## GeBi4Te7 [P-3m1], -1% biaxial strain in the (0001) plane
HSE06@PBE results
theoretical electronic band gap: 0.72 eV
observed: unstrained GeBi4Te7 (P-3m1): band gap 0.21 eV (electrical resistivity)

## TiMoRu2N2 [P4mm]
DFT-LDA results
theoretical electronic band gap: 0.00 eV

## ScTaO4 [Pmn21]
GGA-PBE results
theoretical electronic band gap: 4.08 eV

## CaLu2CrO6 [R-3]
GGA-PBEsol results
theoretical electronic band gap: 0.00 eV

## rhombohedral WS2, under biaxial strain of -2% in the (10-10) plane
rev-vdW-DF2 results
theoretical electronic band gap: 0.88 eV
observed: unstrained WS2 (3R, R3m): optical gap 2.07 eV

## MgCdZn2O4 [Amm2], under biaxial strain of +2.4% in the (001) plane
GW (G0W0@PBEsol) results
theoretical electronic band gap: 1.61 eV

## GaBP2 [P3m1], -2% [0001] uniaxial strain
WC results
theoretical electronic band gap: 0.38 eV

## AlYO3 [P3m1], +2% equibiaxial strain in (0001), other strain components zero
HSE06@PBE results
theoretical electronic band gap: 4.28 eV